Within r²SCAN, HfAl₂SrO₆ (R32) is found to have an enthalpy of formation of -3.28 eV/atom.
SnAlPbLaO₆ (F4̄3m) was studied in LDA, where its enthalpy of formation equals -2.63 eV/atom.